Calculated properties

Calculations on a (100) slab of W₇Ag intermetallic (Cmmm) (7.9 Å thick) with PBEsol yield a mean density of states in a window of roughly ±0.2 eV centred on EF of 0.820 states/eV per atom.
Calculations on a (010)-oriented Ag₂CdSiSeTe₃ surface (Cm) (8.8 Å thick) with HSE06 yield a γ_surf of 0.3 J/m^2.
Calculations on I substituting for S in CuCNS (P63mc) (1 in 8) with BLYP (remark: doubtful: it includes the strain energy of another functional's geometry) yield a substitutional energy of 2.1 eV.
With r2SCAN+rVV10, we obtain for a neutral Co-site vacancy (12-fold site) in cobalt zirconium silicide Co₆ZrSi₄ (P6̄m2) (33-atom supercell, referenced to the pure elements) a defect formation enthalpy ΔHf of 1.4 eV.
Calculations on a neutral N interstitial in CaCr2B6 (Immm) (27-atom cell, from the pure elements) with r2SCAN+rVV10 yield a defect formation enthalpy ΔHf of 2.5 eV.
Calculations on a neutral Ti-on-Ta antisite (site 2 of 2) in TiTa2NbC4 (R3m) (32-atom cell, from the pure elements) with LAK (remark: doubtful: it includes the strain energy of another functional's geometry) yield a defect formation enthalpy ΔHf of -1.0 eV.
With HLE17, we obtain for a (100)-oriented AgZn₂BO₄ surface (I4̄2m) (4.7 Å thick) an electron affinity of 5.6 eV.
Calculations on a (001) slab of indium gallium telluride InGaTe₃ (P2₁/c) (22.1 Å thick) with PBEsol yield a γ_surf of 0.3 J/m^2.
Calculations on a neutral Pd-site vacancy (next to 1 Au, 8 Pd and 3 Sb) in palladium gold antimonide Pd₆AuSb₂ (C2/m) (36-atom supercell, referenced to the pure elements) with PBEsol yield a defect formation enthalpy ΔHf of 0.9 eV.
With PET-MAD-S 1.6 (machine-learned potential), we obtain for an As-on-P substitution in ordered AlP₀.₂Sb₀.₈ (Cm) (1/5 substitution) a substitutional energy of 0.0 eV.
Calculations on a P-on-Se substitution (site 2 of 8) in ordered PtSe₁.₆Te₀.₄ (P3m1) (1/32 substitution) with HSE06+D3(BJ) yield a mean density of states in a window of roughly ±0.4 eV centred on EF of 0.176 states/eV per atom.
Calculations on the (110) surface of AlY (Pm-3m) (15.1 Å film) with LDA yield a workfunction of 3.6 eV.